Simulation summary

amorphous oxide with a metal composition of In:Ga:Zn = 4:2:3, O atom (of a hydroxyl; neighbours Zn at 2.09 Å (which has 5 O), In at 2.18 Å (6 O), In at 2.34 Å (6 O); H at 0.994 Å; 0.99 Å from the defect) at interstitial H (charge +1; as a hydroxyl; nearest metals Zn at 2.3 Å, In at 2.6 Å, In at 2.6 Å, Zn at 2.6 Å and In at 3.0 Å), 1 eV broadening, energy scale calibrated to ZnO's measured peak
functional: r2SCAN with half a core hole
remark: such values missed their lab check; a learned potential made the glass; the structure isn't a minimum in HSE06; includes a lasting rearrangement of the glass
O K-edge absorption onset at a cross section of 0.25 Mb: 533.30 eV
center of mass of the O K-edge XAS spectrum between 528 and 548 eV: 539.95 eV
E_peak (O K-edge XAS, peak 1 of 2): 535.5 eV
energy of the 2nd of 2 peaks in the O K-edge XANES: 540.3 eV

amorphous oxide with a metal composition of In:Ga:Zn = 1:1:4, O atom (neighbours Zn at 1.93 Å (which has 4 O), Zn at 1.95 Å (4 O), Zn at 2.02 Å (4 O), Zn at 2.07 Å (4 O)), defect-free, quenched sample 2, rearranged to a lower form, 1 eV broadening, energy scale calibrated to ZnO's measured peak
functional: LAK with a full core hole on r2SCAN geometries
remark: such values missed their lab check; a learned potential made the glass
O K-edge absorption onset at a cross section of 0.25 Mb: 532.19 eV
center of mass of the O K-edge XAS spectrum between 528 and 548 eV: 538.62 eV
E_peak (O K-edge XAS, peak 1 of 3): 533.8 eV
energy of the 2nd of 3 peaks in the O K-edge XANES: 536.4 eV
photon energy at the 3rd of 3 O K-edge absorption maxima: 542.2 eV

amorphous In-Ga-Zn oxide (In:Ga:Zn = 4:1:1), O atom (neighbours Zn at 1.99 Å (which has 4 O), Ga at 2.10 Å (6 O), In at 2.16 Å (6 O), In at 2.23 Å (5 O)), defect-free, quenched sample 4, 1 eV broadening, energy scale calibrated to ZnO's measured peak
functional: r2SCAN with half a core hole
remark: such values missed their lab check; a learned potential made the glass
O K-edge absorption onset at a cross section of 0.25 Mb: 531.60 eV
center of mass of the O K-edge XAS spectrum between 528 and 548 eV: 538.37 eV
E_peak (O K-edge XAS, peak 1 of 2): 534.8 eV
energy of the 2nd of 2 peaks in the O K-edge XANES: 539.8 eV

amorphous In-Ga oxide (In:Ga = 3:1), O atom (neighbours Ga at 1.86 Å (which has 4 O), Ga at 1.88 Å (4 O), In at 2.43 Å (6 O)), defect-free, quenched sample 2, 1 eV broadening, energy scale calibrated to ZnO's measured peak
functional: LAK with a full core hole on r2SCAN geometries
remark: such values missed their lab check; a learned potential made the glass
O K-edge absorption onset at a cross section of 0.25 Mb: 531.86 eV
center of mass of the O K-edge XAS spectrum between 528 and 548 eV: 538.27 eV
E_peak (O K-edge XAS, peak 1 of 2): 534.2 eV
energy of the 2nd of 2 peaks in the O K-edge XANES: 539.1 eV

amorphous In-Ga oxide (In:Ga = 1:1), O atom (neighbours Ga at 1.89 Å (which has 5 O), In at 2.13 Å (5 O), In at 2.14 Å (6 O)), defect-free, quenched sample 4, 1 eV broadening, energy scale calibrated to ZnO's measured peak
functional: LAK with a full core hole on r2SCAN geometries
remark: such values missed their lab check; a learned potential made the glass
O K-edge absorption onset at a cross section of 0.25 Mb: 531.41 eV
center of mass of the O K-edge XAS spectrum between 528 and 548 eV: 538.43 eV
E_peak (O K-edge XAS, peak 1 of 3): 533.4 eV
energy of the 2nd of 3 peaks in the O K-edge XANES: 535.4 eV
photon energy at the 3rd of 3 O K-edge absorption maxima: 541.9 eV

amorphous InGaZnO4, O atom (neighbours Ga at 1.86 Å (which has 4 O), Ga at 1.92 Å (5 O), Zn at 2.20 Å (5 O), In at 2.22 Å (6 O)), defect-free, quenched sample 3, 1 eV broadening, energy scale calibrated to ZnO's measured peak
functional: r2SCAN with a full core hole
remark: such values missed their lab check; a learned potential made the glass
O K-edge absorption onset at a cross section of 0.25 Mb: 532.92 eV
center of mass of the O K-edge XAS spectrum between 528 and 548 eV: 538.52 eV
E_peak (O K-edge XAS, peak 1 of 3): 534.9 eV
energy of the 2nd of 3 peaks in the O K-edge XANES: 538.2 eV
photon energy at the 3rd of 3 O K-edge absorption maxima: 542.7 eV

amorphous In2O3, O atom (neighbours In at 2.06 Å (which has 6 O), In at 2.07 Å (5 O), In at 2.23 Å (6 O)), defect-free, quenched sample 4, 1 eV broadening, energy scale calibrated to ZnO's measured peak
functional: LAK with a full core hole on r2SCAN geometries
remark: such values missed their lab check; a learned potential made the glass
O K-edge absorption onset at a cross section of 0.25 Mb: 531.05 eV
center of mass of the O K-edge XAS spectrum between 528 and 548 eV: 538.10 eV
E_peak (O K-edge XAS, peak 1 of 2): 533.7 eV
energy of the 2nd of 2 peaks in the O K-edge XANES: 537.6 eV

amorphous oxide with a metal composition of In:Ga:Zn = 1:2:1, O atom (neighbours Ga at 1.81 Å (which has 4 O), Zn at 1.95 Å (4 O), In at 2.28 Å (4 O); 3.19 Å from the defect) at an O vacancy (charge 0; the missing O was bonded to 1 In and 2 Ga; nearest metals Ga at 1.4 Å, In at 1.7 Å, Ga at 2.9 Å, Zn at 3.3 Å and Ga at 3.4 Å), 1 eV broadening, energy scale calibrated to ZnO's measured peak
functional: r2SCAN with half a core hole
remark: such values missed their lab check; a learned potential made the glass
O K-edge absorption onset at a cross section of 0.25 Mb: 531.30 eV
center of mass of the O K-edge XAS spectrum between 528 and 548 eV: 538.62 eV
E_peak (O K-edge XAS, peak 1 of 2): 537.5 eV
energy of the 2nd of 2 peaks in the O K-edge XANES: 545.2 eV

amorphous oxide with a metal composition of In:Ga:Zn = 1:3:6, O atom (neighbours Ga at 1.83 Å (which has 4 O), Zn at 1.95 Å (4 O), Zn at 1.95 Å (4 O)), defect-free, quenched sample 3, 1 eV broadening, energy scale calibrated to ZnO's measured peak
functional: LAK with a full core hole on r2SCAN geometries
remark: such values missed their lab check; a learned potential made the glass
O K-edge absorption onset at a cross section of 0.25 Mb: 532.16 eV
center of mass of the O K-edge XAS spectrum between 528 and 548 eV: 538.60 eV
E_peak (O K-edge XAS, peak 1 of 2): 536.0 eV
energy of the 2nd of 2 peaks in the O K-edge XANES: 544.4 eV

amorphous In-Ga-Zn oxide (In:Ga:Zn = 5:1:6), O atom (neighbours Zn at 1.93 Å (which has 4 O), In at 2.08 Å (5 O), In at 2.19 Å (6 O)), defect-free, quenched sample 3, 1 eV broadening, energy scale calibrated to ZnO's measured peak
functional: r2SCAN with a full core hole
remark: such values missed their lab check; a learned potential made the glass
O K-edge absorption onset at a cross section of 0.25 Mb: 530.69 eV
center of mass of the O K-edge XAS spectrum between 528 and 548 eV: 538.37 eV
E_peak (O K-edge XAS, peak 1 of 4): 532.0 eV
energy of the 2nd of 4 peaks in the O K-edge XANES: 533.9 eV
photon energy at the 3rd of 4 O K-edge absorption maxima: 537.2 eV
position of the 4th of 4 absorption peaks at the O K edge: 547.1 eV

amorphous indium-zinc oxide (1:1 In:Zn), O atom (neighbours Zn at 1.96 Å (which has 4 O), In at 2.02 Å (5 O), In at 2.14 Å (6 O)), defect-free, quenched sample 1, 1 eV broadening, energy scale calibrated to ZnO's measured peak
functional: r2SCAN with a full core hole
remark: such values missed their lab check; a learned potential made the glass
O K-edge absorption onset at a cross section of 0.25 Mb: 531.16 eV
center of mass of the O K-edge XAS spectrum between 528 and 548 eV: 538.33 eV
E_peak (O K-edge XAS, peak 1 of 2): 533.8 eV
energy of the 2nd of 2 peaks in the O K-edge XANES: 536.0 eV

amorphous oxide with a metal composition of In:Ga:Zn = 2:1:1, O atom (neighbours Ga at 2.01 Å (which has 5 O), In at 2.07 Å (5 O), In at 2.08 Å (6 O), Zn at 2.18 Å (5 O)), defect-free, quenched sample 2, rearranged to a lower form, 1 eV broadening, energy scale calibrated to ZnO's measured peak
functional: r2SCAN with a full core hole
remark: such values missed their lab check; a learned potential made the glass
O K-edge absorption onset at a cross section of 0.25 Mb: 532.23 eV
center of mass of the O K-edge XAS spectrum between 528 and 548 eV: 538.60 eV
E_peak (O K-edge XAS, peak 1 of 3): 534.6 eV
energy of the 2nd of 3 peaks in the O K-edge XANES: 538.7 eV
photon energy at the 3rd of 3 O K-edge absorption maxima: 541.7 eV

amorphous oxide with a metal composition of In:Ga:Zn = 5:1:3, O atom (neighbours Ga at 1.89 Å (which has 5 O), Zn at 2.06 Å (5 O), In at 2.10 Å (6 O), In at 2.12 Å (5 O)), defect-free, quenched sample 3, 1 eV broadening, energy scale calibrated to ZnO's measured peak
functional: r2SCAN with a full core hole
remark: such values missed their lab check; a learned potential made the glass
O K-edge absorption onset at a cross section of 0.25 Mb: 532.33 eV
center of mass of the O K-edge XAS spectrum between 528 and 548 eV: 539.05 eV
E_peak (O K-edge XAS, peak 1 of 4): 534.8 eV
energy of the 2nd of 4 peaks in the O K-edge XANES: 538.8 eV
photon energy at the 3rd of 4 O K-edge absorption maxima: 540.9 eV
position of the 4th of 4 absorption peaks at the O K edge: 543.4 eV

amorphous Ga2O3, O atom (neighbours Ga at 1.82 Å (which has 4 O), Ga at 1.90 Å (5 O), Ga at 1.97 Å (5 O)), defect-free, quenched sample 3, 1 eV broadening, energy scale calibrated to ZnO's measured peak
functional: r2SCAN with a full core hole
remark: such values missed their lab check; a learned potential made the glass
O K-edge absorption onset at a cross section of 0.25 Mb: 532.68 eV
center of mass of the O K-edge XAS spectrum between 528 and 548 eV: 538.91 eV
E_peak (O K-edge XAS, peak 1 of 3): 534.9 eV
energy of the 2nd of 3 peaks in the O K-edge XANES: 538.5 eV
photon energy at the 3rd of 3 O K-edge absorption maxima: 541.5 eV

amorphous oxide with a metal composition of In:Ga:Zn = 1:1:2, O atom (of a hydroxyl; neighbours Ga at 1.94 Å (which has 4 O), Zn at 2.05 Å (4 O), Zn at 2.21 Å (5 O); H at 0.998 Å; 1.0 Å from the defect) at interstitial H (charge +1; as a hydroxyl; nearest metals Ga at 2.4 Å, Zn at 2.5 Å, Zn at 2.6 Å, Zn at 2.8 Å and Ga at 2.9 Å), 1 eV broadening, energy scale calibrated to ZnO's measured peak
functional: LAK with a full core hole on r2SCAN geometries
remark: such values missed their lab check; a learned potential made the glass
O K-edge absorption onset at a cross section of 0.25 Mb: 534.29 eV
center of mass of the O K-edge XAS spectrum between 528 and 548 eV: 539.44 eV
E_peak (O K-edge XAS, peak 1 of 3): 537.1 eV
energy of the 2nd of 3 peaks in the O K-edge XANES: 538.7 eV
photon energy at the 3rd of 3 O K-edge absorption maxima: 546.5 eV

amorphous oxide with a metal composition of In:Ga:Zn = 2:1:2, O atom (neighbours Ga at 2.01 Å (which has 6 O), In at 2.17 Å (6 O), Zn at 2.22 Å (5 O), In at 2.26 Å (5 O)), defect-free, quenched sample 4, 1 eV broadening, energy scale calibrated to ZnO's measured peak
functional: LAK with a full core hole on r2SCAN geometries
remark: such values missed their lab check; a learned potential made the glass
O K-edge absorption onset at a cross section of 0.25 Mb: 531.42 eV
center of mass of the O K-edge XAS spectrum between 528 and 548 eV: 538.25 eV
E_peak (O K-edge XAS, peak 1 of 2): 534.4 eV
energy of the 2nd of 2 peaks in the O K-edge XANES: 539.4 eV